According to DFT-r2SCAN, Ta₂Ru₅P (space group Pbam) has a resistivity × MFP, worst axis of 30.3 ×10⁻¹⁶ Ω m².
At the DFT-r2SCAN level, NbMn₂Ni₉ (space group P4/mmm) shows a resistivity × MFP, worst axis of 31.5 ×10⁻¹⁶ Ω m² and a spin polarization of the current of 20 %.
At the r2SCAN+rVV10 level, La₃Te₂S (space group C2/m) shows a resistivity × MFP, worst axis of 82.7 ×10⁻¹⁶ Ω m².
At the DFT-r2SCAN level, Ca₂Ni₄Ge₃ (space group Cmce) shows a resistivity × MFP, worst axis of 17.0 ×10⁻¹⁶ Ω m².